BaSi2O2N2 [Cmc21] was studied in DFT-r2SCAN, where its N 2p orbital occupancy per atom equals 4.6 and its band center ε_2p − E_VBM of occupied N states equals -3.38 eV. calcium ethanedioate [C2/m, #12] was studied in DFT-r2SCAN, where its VB1–VB2 splitting equals 0.36 eV. KAg2PuCl6 [R-3] was studied in r2SCAN+U, where its computed bandgap equals 1.94 eV. PdTaB [Cmcm, #63] was studied in DFT-r2SCAN, where its free-carrier plasma energy without interband screening equals 4.62 eV, its minimum Drude plasma frequency over polarization directions equals 2.79 eV, its lowest plasmon excitation energy equals 19.21 eV, its absorptance averaged over the solar spectrum in the opaque limit equals 44 %, its T_lum (film thickness 10 nm) equals 20 % and its spectral extent of optical hyperbolicity equals 0.00 eV. Au₂Na₄SbAs [Amm2, #38] was studied in DFT-r2SCAN, where its average Bader charge of Na equals 0.82 e, its average Bader charge of Au equals -0.65 e, its average Bader charge of Sb equals -0.98 e and its average Bader charge of As equals -1.00 e. Ga₂Ni₂Sr [I4/mmm, #139] was studied in DFT-r2SCAN, where its partial DOS of Sr 4d states at E_F per eV and Sr atom equals 0.41, its partial DOS of Ni 3d states at E_F per eV and Ni atom equals 0.77, its partial DOS of Ga 4s states at E_F per eV and Ga atom equals 0.050 and its partial DOS of Ga 4p states at E_F per eV and Ga atom equals 0.56. C32H34N4O6 [P-1] was studied in DFT-HSE06, where its computed bandgap equals 2.57 eV. Within DFT-r2SCAN, Rb₂SiH₂F₄ [C2/m, #12] is found to have a volume per atom of 14.8 Å³/atom.